Calculated properties

Cl-covered Si(001)-(2×1) with rebonded SB step edges, apart from the reacting sites, reaction Br* + H* → HBr(g) (recombinative desorption) at two neighbouring rebonded atoms at a step's foot (Si-Br and Si-H), cell cross-section 4.73 nm² parallel to the surface; HSE06-D3(BJ)//r2SCAN+rVV10 with a ωB97M-V cluster correction (remark: r2SCAN+rVV10 missed its lab check on barriers; the saddle may be that of another motion); activation barrier 2.95 eV; barrier for the back reaction of the adsorbed products 0.06 eV
a-SiO<sub>2</sub> slab with 4.1 surface OH per nm², reaction O-H* + Ta(NtBu)(NMe2)3 → O-Ta(NtBu)(NMe2)2* + HNMe2 (Ta(NtBu)(NMe2)3 = (tert-butylimido)tris(dimethylamido)tantalum), cell footprint 1.45 nm²; ωB97M-V//r2SCAN+rVV10 (remark: r2SCAN+rVV10 missed its lab check on barriers; a lower path may exist; one patch of a glass that a learned potential made; the saddle may be that of another motion; the slab has a lower form); reaction barrier from the adsorbed state 0.13 eV; E<sub>TS</sub> relative to the separated reactants -1.25 eV